Calculated properties

Within TASK on r²SCAN geometries, orthorhombic MgZnO2 (Pmc2₁) doped with Si at 3.12% of the Zn sites, i.e. 6.6×10²⁰ Si per cm³ (long-range-ordered alloy, regularly spaced neutral dopants, constrained to the pristine r2SCAN cell, no SO coupling) (remark: the same calculation in HSE06 missed its lab check) is found to have an absorption-edge blueshift of the pristine host in the rigid-band approximation (RBA) at equivalent electron doping of 1.032 eV, a rigid-band electron optical effective mass of the undoped host at equal carrier density of 0.515 m0 and an unscreened plasma energy E_p for an equal density of conduction electrons in the frozen band structure of the undoped crystal of 1.88 eV.
a bilayer of GaSe-type Ga2SeTe (Se-Ga-Ga-Te from the bottom) on SnSe2 midway between AbC AbbA and AbC BccB stacking (site letters run upward, cations lowercase and anions uppercase, layers constrained to equal in-plane lattice constants) was studied in rev-vdW-DF2 (remark: not checked against measurements; rough, as the gap is nearly or fully closed), where its dipole potential step (upper vacuum relative to lower vacuum) equals 515.4 mV.
Within r2SCAN, the Ta–N complex (Ta_Hf–N_O) in monoclinic hafnium(IV) oxide (O site (4 × Hf, 2.14–2.25 Å), q = 0) is found to have a mean net Bader charge of 2 oxygen atoms located 2.2 Å from the center of the defect (algebraically lower of 2 site types there) of -1.33 e, a q_Bader(O) for one atom 2.2 Å from the defect center (higher of 2 distinct values at this distance) of -1.26 e, a q_Bader(O) for one atom 2.6 Å from the defect center of -1.26 e, a q_Bader(Hf) for one atom 2.6 Å from the defect center of 2.61 e, a q_Bader(O) for one atom 2.7 Å from the defect center of -1.33 e and a q_Bader(Hf) for one atom 2.7 Å from the defect center of 2.62 e.
B on Ga's site next to Mn on Ga's site in wurtzite GaN (P63mc) (charge +1, spin 3/2, about C1 symmetry, nucleus: Ga with 4 N at 1.93 to 2.01 Å, 3.24 Å from the atom with the most spin) was studied in PBEsol on HSE06 geometries (remark: the isotropic part lacks core polarization), where its A_iso(⁶⁹Ga) equals 25.0 MHz and its axial hyperfine coupling constant b of ⁶⁹Ga (with A∥ = a + 2b) equals 2.13 MHz.